{"formula": "La5In2Ga", "sg": "Pbam, No. 55", "xc": "r2SCAN", "remark": "metallic, and in good metals electrons carry most of the heat", "bulk over shear modulus": 1.96, "longitudinal sound speed [km/s]": 3.33, "transverse sound speed [km/s]": 1.83, "mean sound speed [km/s]": 2.04, "Debye temperature [K]": 192, "minimum lattice thermal conductivity [W/(m K)]": 0.39}
{"formula": "Sc3Pd4In", "sg": "R-3m, No. 166", "xc": "r2SCAN", "remark": "metallic, and in good metals electrons carry most of the heat", "bulk over shear modulus": 3.07, "longitudinal sound speed [km/s]": 4.74, "transverse sound speed [km/s]": 2.26, "mean sound speed [km/s]": 2.54, "Debye temperature [K]": 290, "minimum lattice thermal conductivity [W/(m K)]": 0.76}
{"formula": "Mn3Ni5", "sg": "Cmmm", "xc": "r2SCAN", "remark": "metallic, and in good metals electrons carry most of the heat", "bulk over shear modulus": 1.76, "longitudinal sound speed [km/s]": 5.96, "transverse sound speed [km/s]": 3.39, "mean sound speed [km/s]": 3.77, "Debye temperature [K]": 497, "minimum lattice thermal conductivity [W/(m K)]": 1.4}
{"formula": "Cu3BSe4", "sg": "I-42m, No. 121", "xc": "r2SCAN", "remark": "metallic, and in good metals electrons carry most of the heat", "bulk over shear modulus": 2.91, "longitudinal sound speed [km/s]": 4.62, "transverse sound speed [km/s]": 2.25, "mean sound speed [km/s]": 2.52, "Debye temperature [K]": 284, "minimum lattice thermal conductivity [W/(m K)]": 0.72}